Simulation summary

anatase-phase TiO2/GeO2 superlattice with (100) interfaces, 3 and 1 cation planes in turn, stress-free, space group Pmma by HSE06 on r²SCAN+rVV10 geometries (remark: not checked against measurements) => calculated bandgap energy 3.75 eV
P21/c-phase ZrO2 with 3.12% of the cation sites taken by Al and 1.56% of the anion sites taken by H, fully relaxed, single Zr31AlO63H SQS by r²SCAN+rVV10 (remark: not checked against measurements) => calculated bandgap energy (counting any defect levels) 4.09 eV
1L AgGaP2S6 (CuInP2S6 prototype), relaxed from a polar start by HSE06 on r²SCAN+rVV10 geometries (remark: not checked against measurements; it has no polar well) => calculated bandgap energy 2.41 eV
tetragonal (P42/nmc) Hf0.75Zr0.25O2 with Al on 6.25% of the cation sites and compensating vacancies on 1.56% of the O sites, stress-free, one quasi-random Hf23Zr7Al2O63 cell by r²SCAN+rVV10 (remark: not checked against measurements; the tetragonal cell is distorted, and is tetragonal only on average) => calculated bandgap energy (counting any defect levels) 4.62 eV
polar Pca2₁ phase of HfO2 with 6.25 cat.% La and compensating vacancies on 1.56% of O sites, +1% biaxial strain relative to the polar phase's (111) plane, lowest-energy orientation for this phase, one Hf30La2O63 SQS cell by LDA (remark: not checked against measurements) => calculated bandgap energy (counting any defect levels) 3.50 eV
5-layer stack of InSe in AbbA CaaC BccB CaaC AbbA stacking, sites labeled bottom to top, uppercase for anions and lowercase for cations by r²SCAN+rVV10 (remark: not checked against measurements) => calculated bandgap energy 1.10 eV
AlN (wurtzite), Mg content 8.33% and Hf content 8.33% of cation sites, film orientation (0001), biaxial strain 0%, one Al40Mg4Hf4N48 SQS, switching path: uniform, via layered hexagonal by HSE06 on r²SCAN+rVV10 geometries => calculated bandgap energy (at the transition state) 3.06 eV
calcium- and niobium-codoped HfO2, space group Pbcn (No. 60), cation-site fractions 6.25% Ca and 12.5% Nb, fully relaxed, single Hf26Nb4Ca2O64 SQS by r2SCAN (remark: not checked against measurements) => calculated bandgap energy (counting any defect levels) 3.63 eV